First-principles data

1. RbCuAu2Te2 (Cmme): r2SCAN+rVV10 crystal density 7.82 g/cc, energy above the lowest-energy combination of other phases 60 meV per atom, cohesive energy Ec 3.26 eV/atom
2. tetragonal SnAu2Mn2Sb (P-4m2, No. 115): r2SCAN meta-GGA maximum local moment m_max 4.35 Bohr magnetons, spontaneous magnetization 0.81 T, abs(P(EF)) 61 %, E(lowest non-FM order) − E(FM) 85 meV per magnetic atom
3. rhombohedral LuSiH4Cl3 (R-3, No. 148): PBE0 average volume per atom 25.2 Å3/atom
4. monoclinic VOF (Cm, No. 8): r2SCAN+U average volume per atom 11.0 Å3/atom
5. tetragonal MgF2·4H2O (I4/m, No. 87): G0W0@r2SCAN calculated minimum direct band gap (G0W0+SOC) 10.01 eV, calculated Eg,dir − Eg (G0W0+SOC) 0.10 eV
6. TiNb2Br6 (P1): r2SCAN+D4 crystal density 5.05 g/cc, energy above the lowest-energy combination of other phases 33 meV per atom
7. tetragonal PdNiF4 (P-421m, No. 113): r2SCAN+U maximum zone-center phonon frequency without the nonanalytic correction 498 cm-1
8. NaMoF4 (C2/c): r2SCAN meta-GGA maximum local moment m_max 0.96 Bohr magnetons, spontaneous magnetization 0.00 T, E(lowest non-FM order) − E(FM) -236 meV per magnetic atom
9. rhombohedral Mn9O8Cl2 (R-3m, No. 166): r2SCAN+U (remark: the magnetic order is undecided) maximum local moment m_max 4.27 Bohr magnetons, spontaneous magnetization 0.24 T, E(lowest non-FM order) − E(FM) -65 meV per magnetic atom
10. tetragonal BiTlPd4Lu2 (P4/mmm, No. 123): r2SCAN meta-GGA average volume per atom 19.4 Å3/atom
11. V2SI2 (I4mm): r2SCAN+rVV10 crystal density 4.82 g/cc, energy above the lowest-energy combination of other phases 285 meV per atom, cohesive energy Ec 3.93 eV/atom
12. tetragonal TaEuO4 (I41/amd, No. 141): r2SCAN meta-GGA (remark: the magnetic order is undecided) magnetic moment per atom 1.00 μ_B/atom